First-principles data

monoclinic Hf3CoIrCuInSb2 (21-1) surface (space group Pm) / r²SCAN / surface energy γ 0.96 J/m^2
tetragonal radium indium protactinium oxide Ra2InPaO6 (110) surface (space group P4/mmm) / r²SCAN / surface energy γ 1.14 J/m^2
orthorhombic zinc beryllium oxide ZnBeO2 (space group Pna2_1) / DD-RSH-CAM with spin-orbit coupling / computed band-gap energy 6.51 eV
La2Y3Ge3 (space group P63/mcm), (10-12) surface / r²SCAN / surface energy γ 0.84 J/m^2
orthorhombic TaMo2Te5I (space group Pmmn) / r²SCAN+rVV10 / ρ 7.99 g/cc / cohesive energy E_c 4.14 eV per atom
rhombohedral ScTiCN (space group R3m) / r²SCAN / net magnetic moment μ 0.00 μB per atom
tetragonal yttrium cobalt carbide YCoC (space group P4_2/mmc) / r²SCAN / shear elastic modulus 68 GPa / elastic modulus (E) 175 GPa
MgTi3N4 (space group Pm-3m) / OFR2 / mean atomic volume 9.4 Å3/atom
tetragonal ordered Mg0.5Zn0.5Te (space group P-4m2) / derived from a search for surface states (r²SCAN+rVV10) (remark: may differ on a face or cut of like energy) / surface-to-bulk band gap ratio (semilocal DFT) 100 %
rhombohedral lutetium yttrium oxide LuYO2 (space group R-3m) / r²SCAN / net magnetic moment μ 0.00 μB per atom
tetragonal CsBaSrLaMg8Al8N16 (space group I-4) / r²SCAN / computed band-gap energy 2.83 eV
SnWO4 (space group P213) / r²SCAN / ΔH_f -2.00 eV per atom [experimental value: SnWO4 (phase not stated): formation enthalpy = -1163 kJ/mol (298 K)]
monoclinic thorium osmium phosphide ThOs2P2 (110) surface (space group C2/c) / r²SCAN / vacuum work function 4.77 eV
cubic calcium hafnium sulfide Ca6HfS8 (space group Fm-3m) / r²SCAN / mean atomic volume 24.1 Å3/atom
hexagonal magnesium zinc oxide MgZn2O3 (space group P6_1) / r²SCAN / ΔH_f -2.06 eV per atom
orthorhombic zirconium rhenium nitride Zr2Re7N14 (space group Amm2), neutral N vacancy, under nitrogen-rich conditions / r²SCAN / formation energy 0.87 eV